{"formula": "Na3Yb2CrO6", "sg": "C2/m, #12", "xc": "r²SCAN+U", "field gradient Vzz (Cr) [×10²¹ V/m²]": -0.38, "field gradient's asymmetry (Cr)": 0.21, "quadrupole coupling size (Cr) [MHz]": 1.39, "highest NQR line (Cr) [MHz]": 0.699}
{"formula": "Bi2MgSnO6", "sg": "P21/c, #14", "xc": "DFT (r2SCAN)", "field gradient Vzz (Bi) [×10²¹ V/m²]": -13.1, "field gradient's asymmetry (Bi)": 0.53, "quadrupole coupling size (Bi) [MHz]": 134, "highest NQR line (Bi) [MHz]": 21.8, "field gradient Vzz (Mg) [×10²¹ V/m²]": 0.40, "field gradient's asymmetry (Mg)": 0.89}
{"formula": "Ca2Pd3AgSn4", "sg": "P-4m2", "xc": "DFT (r2SCAN)", "field gradient Vzz (Ca) [×10²¹ V/m²]": 0.82, "field gradient's asymmetry (Ca)": 0.28, "quadrupole coupling size (Ca) [MHz]": 0.806, "highest NQR line (Ca) [MHz]": 0.171, "field gradient Vzz (Ag) [×10²¹ V/m²]": 1.78, "field gradient's asymmetry (Ag)": 0.00}
{"formula": "HfTiPdAg", "sg": "P4mm", "xc": "DFT (r2SCAN)", "field gradient Vzz (Ag) [×10²¹ V/m²]": -6.42, "field gradient's asymmetry (Ag)": 0.00}
{"formula": "HfZr3Al8", "sg": "P3m1, #156", "xc": "DFT (r2SCAN)", "field gradient Vzz (Hf) [×10²¹ V/m²]": -3.05, "field gradient's asymmetry (Hf)": 0.00, "quadrupole coupling size (Hf) [MHz]": 249, "highest NQR line (Hf) [MHz]": 53.3}
{"formula": "FeRh4Zn2In", "sg": "P4/mmm, #123", "xc": "DFT (r2SCAN)", "field gradient Vzz (Fe) [×10²¹ V/m²]": -0.90, "field gradient's asymmetry (Fe)": 0.00, "field gradient Vzz (Rh) [×10²¹ V/m²]": 0.69, "field gradient's asymmetry (Rh)": 0.93, "field gradient Vzz (In) [×10²¹ V/m²]": 0.04}
{"formula": "Y6RuTe5", "sg": "C2/m, #12", "xc": "r²SCAN+rVV10", "field gradient Vzz (Ru) [×10²¹ V/m²]": -8.41, "field gradient's asymmetry (Ru)": 0.30, "quadrupole coupling size (Ru) [MHz]": 93.5, "highest NQR line (Ru) [MHz]": 27.6}
{"formula": "LiCdPO4", "sg": "Pna21, #33", "xc": "DFT (r2SCAN)", "field gradient Vzz (Li) [×10²¹ V/m²]": 0.051, "field gradient's asymmetry (Li)": 0.82, "quadrupole coupling size (Li) [MHz]": 0.049, "highest NQR line (Li) [MHz]": 0.027, "field gradient Vzz (Cd) [×10²¹ V/m²]": 6.80, "field gradient's asymmetry (Cd)": 0.42}